First-principles data

When orthorhombic RhGaS (Pmn2_1) ([010] axis strained uniaxially by -2%) is calculated with HSE06 hybrid DFT, the softest optical mode frequency at q = 0 (negative if unstable) is 87.59 cm⁻¹.